Simulation summary

At the r2SCAN+rVV10 level, a self-trapped hole in Sr2GaSiP (P21/m) (remark: no self-trapped carrier was found) shows an E_trap of 0.00 eV.
According to r2SCAN+rVV10, the (110) surface of C8H10BaN2O7 (C2/c) (ending in H over BaHO) has a specific surface energy of 0.63 J/m².
At the r2SCAN+rVV10 with HSE06 band edges level, Va(Se) in monoclinic Ag2CdSiTeSe3 (Cm) (2a position with (x, y, z) = (0.85, 0, 0.7)) shows an ε(−/0) − E_v of 1.02 eV and an E_c − ε(−/0) of 0.19 eV.
At the r2SCAN+U level, the (10-11) surface of hexagonal FeInO3 (P63/mmc) (ending in half a plane of O over half a plane of FeO, half a plane of In, half a plane of FeO, half a plane of O and In, from the bulk band edges) shows a valence band maximum below the vacuum level of 6.30 eV.
According to r2SCAN with HSE06 band edges, Va(Be) in zinc-blende BeS (F-43m) has an ε(2−/−) − E_v of 2.16 eV and an E_c − ε(2−/−) of 1.93 eV.
According to DFT (r2SCAN), the (001) surface plane of monoclinic Bi2GaO5 (C2/c) (Ga termination above O) has an outward shift δz of outer Ga atoms with respect to mid-slab of -0.93 Å.
According to DFT (r2SCAN), the (100) surface plane of cubic PdGe2 (Fm-3m) (Pd termination above 2 Ge) has a work function of 4.22 eV.
At the r2SCAN with HSE06 band edges level, Si vacancy in δ′-SrSiO3 (P21/c) (site 4e at 0.16 0.09 0.41, in the growth that favours it most) shows a formation energy at the VBM for charge state +2 of 3.29 eV, a formation energy at the VBM for charge state +1 of 3.64 eV, a formation energy at the VBM for charge state 0 of 4.87 eV, a formation energy at the VBM for charge state -1 of 6.99 eV, a formation energy at the VBM for charge state -2 of 10.50 eV and a formation energy at the VBM for charge state -3 of 14.10 eV.
At the DD-RSH-CAM level, Va(P) in chalcopyrite BeGeP2 shows an ε(0/+) − E_v of 0.64 eV, an E_c − ε(0/+) of 1.05 eV, an ε(−/0) − E_v of 1.17 eV and an E_c − ε(−/0) of 0.51 eV.
According to DFT (r2SCAN), the (001) surface plane of orthorhombic Na2AgAs (Cmcm) (half a layer of Na2As termination above Ag, from the bulk band edges) has a CBM depth below vacuum of 2.46 eV.
At the hybrid DFT (HSE06) level, S(As)–S(As) in zinc-blende GaAs (F-43m) shows an E_bind (positive means attraction) for Fermi level at the valence band maximum of -0.28 eV and an E_bind (positive means attraction) for Fermi level in the middle of the gap of -0.28 eV.
At the r2SCAN+rVV10 level, Va(N)[0] in monoclinic Ba2GaGeN (P21/m) (under nitrogen-rich conditions) shows an energy of formation with atoms fixed at their unrelaxed positions of 1.81 eV.
According to DFT (r2SCAN), the (10-11) surface plane of CaCu5-type YFe5 (half a layer of Fe termination above Fe and Fe and, on the other side, half a layer of Fe termination above YFe2) has an average surface formation energy of 2.03 J/m² and an average isotropic surface stress (positive = tensile) of 1.3 N/m.
According to r2SCAN with HSE06 band edges, Bi(Ca) in monoclinic CaBi2O4 (C2/m) (remark: further charges may be stable) has a zero-phonon transition energy for electron capture by the q = +3 defect of 1.68 eV, a lattice relaxation energy for electron capture by the +3 charge state of 1.06 eV, an average phonon energy ⟨ħω⟩ for electron trapping at a defect of charge +3 of 62 meV, a Huang–Rhys factor S (lower bound, electron capture, q = +3) of 17.0 and a classical ΔE_b for nonradiative electron capture at charge +3 of 0.09 eV.
According to DFT (r2SCAN), the (101) surface plane of tetragonal Zr2NbZn (P4/mmm) (Nb termination above Zr and, on the other side, Zr termination above Zn) has an average surface formation energy of 1.94 J/m² and an average isotropic surface stress (positive = tensile) of 0.9 N/m.
According to DFT (r2SCAN), the (010) surface plane of orthorhombic HgP2 (Pna21) (Hg termination above P and, on the other side, P termination above P) has an average surface formation energy of 0.63 J/m² and an average isotropic surface stress (positive = tensile) of 0.8 N/m.
According to r2SCAN+U+rVV10, the (11-21) surface plane of CdI2-type TiCl2 (half a layer of Cl termination above half a layer of Ti, half a layer of Cl and Cl, from the bulk band edges) has a CBM depth below vacuum of 2.87 eV.
At the DFT (r2SCAN) level, the (112) surface plane of tetragonal MgCrPd6 (P4/mmm) (MgCrPd6 termination above MgCrPd6) shows an outward shift δz of outer Pd atoms with respect to mid-slab of -0.02 Å, an outward shift δz of outer Cr atoms with respect to mid-slab of -0.06 Å and an outward shift δz of outer Mg atoms with respect to mid-slab of 0.01 Å.
At the r2SCAN+U level, a random alloy of V0.35Ti0.65O2 (Pnma) shows a mixing enthalpy of 1.3 meV per atom, a regular solution parameter Ω of 0.017 eV per shared site, a total spin moment per atom of 0.12 μB per atom, a ρ of 4.01 g/cm3 and a relative volume deviation from Vegard's law of 0.2 %.
According to r2SCAN with HSE06 band edges, Fe(Cu) in sulvanite (Cu3VS4) has a zero-phonon transition energy for electron capture by the q = +1 defect of 1.77 eV, a lattice relaxation energy for electron capture by the +1 charge state of 0.03 eV, a photoluminescence peak energy for radiative recombination of a conduction-band electron with the defect in charge state +1 of 1.74 eV and a photoluminescence linewidth at 300 K for recombination of a conduction-band electron with the defect in charge state +1 of 0.09 eV.
According to r2SCAN on a learned potential's paths, B vacancy migration in beta-FeB (path: the easiest that leads in all three directions) has a migration energy for three-dimensional diffusion of 2.53 eV.
According to hybrid DFT (HSE06), a random mixed crystal of Mg0.745Pb0.255S (Fm-3m) has a calculated electronic band gap of 2.58 eV.
According to DFT (r2SCAN), the (001) surface of Ta7Mo (C2/m) (ending in half a plane of Mo over Ta) has a work function of 3.80 eV.
According to DFT (r2SCAN), the (110) surface of MnCu3 (Pm-3m) (ending in half a plane of Cu over MnCu) has an outward shift δz of outer Cu atoms with respect to mid-slab of -0.22 Å.